Crystal  System  Functional  Remark  Result
O vacancy near the interface of SiO2 deposited on the polar faces of Al0.25Ga0.75N  1.1 Å into the amorphous SiO2 from interface 2, the N face, (000-1), of Al0.25Ga0.75N against SiO2, total charge 0, reaction: Si-Si + H2O → Si-OH + H-Si  HSE06  one path at one site in one model; the bonds that change differ from those named; an end point may not be fully relaxed; the reactants have a lower arrangement; not checked against measurements  formation energy of the initial state from the neutral site and gas-phase H2O -0.16 eV
oxygen vacancy near the a-SiO2/β-Ga2O3(-201) interface  5.1 Å into the amorphous SiO2 from interface 1, total charge 0, reaction: Si-Si + H2O → Si-OH + H-Si  HISS  one path at one site in one model; an end point may not be fully relaxed; not checked against measurements  formation energy of the initial state from the neutral site and gas-phase H2O 0.36 eV; TS energy referenced to the separated reactants, neutral site and gas-phase H2O 1.81 eV; EFS − E(site⁰) − E(H2O, gas) -1.05 eV